DFT results

[scalar-relativistic r²SCAN] isolated neutral N–O atom pair, most stable electronic state found: energy of the next electron configuration found above the lowest at 0.7 Å separation = 0.20 eV
[scalar-relativistic r²SCAN] isolated neutral Br–Os atom pair, most stable electronic state found: energy of the next electron configuration found above the lowest at 0.4 Å separation = 0.84 eV, energy of the next electron configuration found above the lowest at 1 Å separation = 0.96 eV, energy of the next electron configuration found above the lowest at 1.1 Å separation = 0.14 eV, energy of the next electron configuration found above the lowest at 1.4 Å separation = 0.54 eV, energy of the next electron configuration found above the lowest at 1.5 Å separation = 0.03 eV, energy of the next electron configuration found above the lowest at 1.6 Å separation = 0.50 eV
[scalar-relativistic r²SCAN] an isolated pair of neutral Cr and Ga atoms, lowest electronic state found: energy of the next electron configuration found above the lowest at 1.1 Å separation = 0.17 eV, energy of the next electron configuration found above the lowest at 1.2 Å separation = 0.77 eV, energy of the next electron configuration found above the lowest at 1.3 Å separation = 0.91 eV, energy of the next electron configuration found above the lowest at 1.4 Å separation = 0.54 eV, energy of the next electron configuration found above the lowest at 1.5 Å separation = 0.19 eV, energy of the next electron configuration found above the lowest at 1.6 Å separation = 0.15 eV
[scalar-relativistic r²SCAN] isolated neutral Tc–Pd atom pair, most stable electronic state found: energy of the next electron configuration found above the lowest at 0.7 Å separation = 0.32 eV, energy of the next electron configuration found above the lowest at 0.8 Å separation = 0.14 eV, energy of the next electron configuration found above the lowest at 0.9 Å separation = 0.54 eV, energy of the next electron configuration found above the lowest at 1 Å separation = 0.04 eV, energy of the next electron configuration found above the lowest at 1.1 Å separation = 0.01 eV, energy of the next electron configuration found above the lowest at 1.2 Å separation = 0.25 eV
[scalar-relativistic r²SCAN] isolated neutral Ar–Zr atom pair, most stable electronic state found: energy of the next electron configuration found above the lowest at 2.2 Å separation = 0.13 eV, energy of the next electron configuration found above the lowest at 2.4 Å separation = 0.25 eV, energy of the next electron configuration found above the lowest at 2.6 Å separation = 0.23 eV, energy of the next electron configuration found above the lowest at 2.8 Å separation = 0.19 eV, energy of the next electron configuration found above the lowest at 3 Å separation = 0.15 eV
[scalar-relativistic r²SCAN] isolated neutral Cl–Tc atom pair, most stable electronic state found: energy of the next electron configuration found above the lowest at 0.7 Å separation = 0.51 eV, energy of the next electron configuration found above the lowest at 0.8 Å separation = 0.23 eV, energy of the next electron configuration found above the lowest at 1.1 Å separation = 0.01 eV, energy of the next electron configuration found above the lowest at 1.2 Å separation = 0.10 eV, energy of the next electron configuration found above the lowest at 1.3 Å separation = 0.01 eV, energy of the next electron configuration found above the lowest at 1.4 Å separation = 0.01 eV
[scalar-relativistic r²SCAN] isolated neutral Ca–Sn atom pair, most stable electronic state found: energy of the next electron configuration found above the lowest at 0.35 Å separation = 0.58 eV, energy of the next electron configuration found above the lowest at 0.4 Å separation = 0.36 eV, energy of the next electron configuration found above the lowest at 0.45 Å separation = 0.96 eV, energy of the next electron configuration found above the lowest at 0.6 Å separation = 0.29 eV, energy of the next electron configuration found above the lowest at 0.9 Å separation = 0.17 eV, energy of the next electron configuration found above the lowest at 1.1 Å separation = 0.01 eV
[scalar-relativistic r²SCAN] isolated neutral Ca–Zn atom pair, most stable electronic state found: energy of the next electron configuration found above the lowest at 2.8 Å separation = 0.32 eV, energy of the next electron configuration found above the lowest at 3 Å separation = 0.54 eV, energy of the next electron configuration found above the lowest at 3.25 Å separation = 0.76 eV
[scalar-relativistic r²SCAN] isolated neutral Mo–Tc atom pair, most stable electronic state found: energy of the next electron configuration found above the lowest at 1.4 Å separation = 0.07 eV, energy of the next electron configuration found above the lowest at 1.5 Å separation = 0.02 eV, energy of the next electron configuration found above the lowest at 1.8 Å separation = 0.04 eV, energy of the next electron configuration found above the lowest at 2 Å separation = 0.66 eV
[scalar-relativistic r²SCAN] isolated neutral Cr–Rb atom pair, most stable electronic state found: energy of the next electron configuration found above the lowest at 1.6 Å separation = 0.40 eV, energy of the next electron configuration found above the lowest at 1.8 Å separation = 0.98 eV, energy of the next electron configuration found above the lowest at 2.2 Å separation = 0.83 eV, energy of the next electron configuration found above the lowest at 2.4 Å separation = 0.79 eV, energy of the next electron configuration found above the lowest at 2.6 Å separation = 0.71 eV, energy of the next electron configuration found above the lowest at 2.8 Å separation = 0.65 eV
[scalar-relativistic r²SCAN] isolated neutral Ru–Pt atom pair, most stable electronic state found: energy of the next electron configuration found above the lowest at 0.4 Å separation = 0.46 eV, energy of the next electron configuration found above the lowest at 0.45 Å separation = 0.37 eV, energy of the next electron configuration found above the lowest at 0.5 Å separation = 0.19 eV, energy of the next electron configuration found above the lowest at 0.6 Å separation = 0.18 eV, energy of the next electron configuration found above the lowest at 0.7 Å separation = 0.38 eV, energy of the next electron configuration found above the lowest at 0.8 Å separation = 0.19 eV
[scalar-relativistic r²SCAN] an isolated pair of neutral I and Re atoms, lowest electronic state found: energy of the next electron configuration found above the lowest at 1.8 Å separation = 0.57 eV, energy of the next electron configuration found above the lowest at 2 Å separation = 0.92 eV, energy of the next electron configuration found above the lowest at 2.2 Å separation = 0.47 eV, energy of the next electron configuration found above the lowest at 2.4 Å separation = 0.07 eV
[scalar-relativistic r²SCAN] isolated neutral Li–Hg atom pair, most stable electronic state found: energy of the next electron configuration found above the lowest at 0.4 Å separation = 0.33 eV, energy of the next electron configuration found above the lowest at 0.45 Å separation = 0.46 eV, energy of the next electron configuration found above the lowest at 0.5 Å separation = 0.49 eV, energy of the next electron configuration found above the lowest at 0.6 Å separation = 0.48 eV, energy of the next electron configuration found above the lowest at 0.7 Å separation = 0.54 eV, energy of the next electron configuration found above the lowest at 0.8 Å separation = 0.78 eV
[scalar-relativistic r²SCAN] isolated neutral V–La atom pair, most stable electronic state found: energy of the next electron configuration found above the lowest at 1.8 Å separation = 0.35 eV, energy of the next electron configuration found above the lowest at 2 Å separation = 0.14 eV, energy of the next electron configuration found above the lowest at 2.2 Å separation = 0.03 eV
[scalar-relativistic r²SCAN] isolated neutral P–Tc atom pair, most stable electronic state found: energy of the next electron configuration found above the lowest at 1.5 Å separation = 0.36 eV, energy of the next electron configuration found above the lowest at 1.6 Å separation = 0.33 eV, energy of the next electron configuration found above the lowest at 1.8 Å separation = 0.02 eV, energy of the next electron configuration found above the lowest at 2 Å separation = 0.18 eV
[scalar-relativistic r²SCAN] an isolated pair of neutral Al and Sn atoms, lowest electronic state found: energy of the next electron configuration found above the lowest at 0.3 Å separation = 0.60 eV, energy of the next electron configuration found above the lowest at 0.45 Å separation = 0.37 eV, energy of the next electron configuration found above the lowest at 0.5 Å separation = 0.33 eV, energy of the next electron configuration found above the lowest at 0.6 Å separation = 0.72 eV, energy of the next electron configuration found above the lowest at 0.9 Å separation = 0.52 eV, energy of the next electron configuration found above the lowest at 1 Å separation = 0.03 eV
[scalar-relativistic r²SCAN] isolated neutral Cu–Sn atom pair, most stable electronic state found: energy of the next electron configuration found above the lowest at 0.3 Å separation = 0.46 eV, energy of the next electron configuration found above the lowest at 0.8 Å separation = 0.05 eV, energy of the next electron configuration found above the lowest at 0.9 Å separation = 0.45 eV, energy of the next electron configuration found above the lowest at 1 Å separation = 0.35 eV, energy of the next electron configuration found above the lowest at 1.1 Å separation = 0.65 eV, energy of the next electron configuration found above the lowest at 1.4 Å separation = 0.63 eV
[scalar-relativistic r²SCAN] isolated neutral Te–Pb atom pair, most stable electronic state found: energy of the next electron configuration found above the lowest at 0.45 Å separation = 0.01 eV, energy of the next electron configuration found above the lowest at 0.5 Å separation = 0.05 eV, energy of the next electron configuration found above the lowest at 0.6 Å separation = 0.20 eV, energy of the next electron configuration found above the lowest at 0.8 Å separation = 0.30 eV, energy of the next electron configuration found above the lowest at 0.9 Å separation = 0.36 eV
[scalar-relativistic r²SCAN] isolated neutral Cu–Pt atom pair, most stable electronic state found: energy of the next electron configuration found above the lowest at 0.35 Å separation = 0.22 eV, energy of the next electron configuration found above the lowest at 0.4 Å separation = 0.15 eV, energy of the next electron configuration found above the lowest at 0.45 Å separation = 0.42 eV, energy of the next electron configuration found above the lowest at 1.4 Å separation = 0.92 eV, energy of the next electron configuration found above the lowest at 1.5 Å separation = 0.66 eV, energy of the next electron configuration found above the lowest at 1.6 Å separation = 0.48 eV
[scalar-relativistic r²SCAN] isolated neutral Li–As atom pair, most stable electronic state found: energy of the next electron configuration found above the lowest at 1.3 Å separation = 0.78 eV, energy of the next electron configuration found above the lowest at 1.4 Å separation = 0.07 eV, energy of the next electron configuration found above the lowest at 1.5 Å separation = 0.52 eV, energy of the next electron configuration found above the lowest at 1.6 Å separation = 0.74 eV, energy of the next electron configuration found above the lowest at 1.8 Å separation = 0.10 eV, energy of the next electron configuration found above the lowest at 2 Å separation = 0.30 eV
[scalar-relativistic r²SCAN] an isolated pair of neutral B and Sn atoms, lowest electronic state found: energy of the next electron configuration found above the lowest at 1.3 Å separation = 0.83 eV, energy of the next electron configuration found above the lowest at 1.5 Å separation = 0.99 eV, energy of the next electron configuration found above the lowest at 1.6 Å separation = 0.43 eV, energy of the next electron configuration found above the lowest at 1.8 Å separation = 0.35 eV, energy of the next electron configuration found above the lowest at 2 Å separation = 0.85 eV
[scalar-relativistic r²SCAN] isolated neutral Kr–Hg atom pair, most stable electronic state found: energy of the next electron configuration found above the lowest at 0.35 Å separation = 0.04 eV, energy of the next electron configuration found above the lowest at 0.4 Å separation = 0.29 eV, energy of the next electron configuration found above the lowest at 0.45 Å separation = 0.71 eV, energy of the next electron configuration found above the lowest at 0.5 Å separation = 0.02 eV, energy of the next electron configuration found above the lowest at 0.6 Å separation = 0.26 eV, energy of the next electron configuration found above the lowest at 0.7 Å separation = 0.13 eV
[scalar-relativistic r²SCAN] isolated neutral Ne–La atom pair, most stable electronic state found: energy of the next electron configuration found above the lowest at 1.2 Å separation = 0.09 eV, energy of the next electron configuration found above the lowest at 1.3 Å separation = 0.09 eV, energy of the next electron configuration found above the lowest at 1.4 Å separation = 0.06 eV, energy of the next electron configuration found above the lowest at 1.5 Å separation = 0.05 eV, energy of the next electron configuration found above the lowest at 1.6 Å separation = 0.05 eV, energy of the next electron configuration found above the lowest at 1.8 Å separation = 0.11 eV
[scalar-relativistic r²SCAN] isolated neutral V–Ni atom pair, most stable electronic state found: energy of the next electron configuration found above the lowest at 1.4 Å separation = 0.08 eV, energy of the next electron configuration found above the lowest at 1.5 Å separation = 0.06 eV, energy of the next electron configuration found above the lowest at 1.6 Å separation = 0.05 eV, energy of the next electron configuration found above the lowest at 1.8 Å separation = 0.07 eV, energy of the next electron configuration found above the lowest at 2 Å separation = 0.08 eV